PBEsol on HSE06 geometries run on rutile (titania), Ru_Ti, charge -1, spin 1/2, about D2h symmetry, nucleus: Ru with 6 O at 2.00 to 2.05 Å, part of the defect and with the most spin (remark: transition-metal guests' couplings missed their lab check; the orbital term is left out, and may be large) finished: ¹⁰¹Ru isotropic hyperfine constant = 45.6 MHz, ¹⁰¹Ru anisotropic hyperfine constant b (A∥ = a + 2b) = 28.9 MHz
DD-PBE0 on HSE06 geometries run on wurtzite gallium(III) nitride (P63mc), Ru_Ga, charge 0, spin 1/2, about Cs symmetry, nucleus: Ru with 4 N at 2.00 to 2.04 Å, part of the defect and with the most spin (remark: transition-metal guests' couplings missed their lab check; the orbital term is left out, and may be large) finished: ¹⁰¹Ru isotropic hyperfine constant = 54.4 MHz, ¹⁰¹Ru anisotropic hyperfine constant b (A∥ = a + 2b) = 29.5 MHz